Calculated properties

* bare MgO(100) slab, etch step CH2F2(g) → CH2F (on 1 Mg and 1 O) + F (on 1 Mg) (CH2F2 breaking its C-F bond), in-plane cell area of 1.41 nm²: r²SCAN+rVV10 scissile F–C bond length in the transition structure 1.95 Å, lower bound on the imaginary frequency of the transition state 595 cm^-1
* bare GaN(10-10), etch step CH3F(g) → CH3 (on 1 N) + F (on 1 Ga) (CH3F breaking its C-F bond), 0.99 nm² cell: r²SCAN+rVV10 scissile F–C bond length in the transition structure 2.01 Å, lower bound on the imaginary frequency of the transition state 481 cm^-1
* uncovered Ir(111) surface, etch step CF4(g) → CF3 (on 1 Ir) + F (on 1 Ir) (CF4 breaking its C-F bond), cell area 1.02 nm²: r²SCAN+rVV10 r(F-C) at the TS, bond broken 2.27 Å, lower bound on the imaginary frequency of the transition state 108 cm^-1
* adsorbate-free anatase TiO2(101), etch step CH2F2(g) → CH2F (on 1 O and 1 Ti) + F (on 1 Ti) (CH2F2 breaking its C-F bond), in-plane cell area of 1.16 nm²: r²SCAN+rVV10 scissile F–C bond length in the transition structure 2.00 Å, lower bound on the imaginary frequency of the transition state 364 cm^-1
* bare Ge(100), with buckled dimers (p(2×2)), etch step CH2F2(g) → CH2F (on 1 Ge) + F (on 1 Ge) (CH2F2 breaking its C-F bond), 1.28 nm² cell: r²SCAN+rVV10 scissile F–C bond length in the transition structure 1.86 Å, lower bound on the imaginary frequency of the transition state 470 cm^-1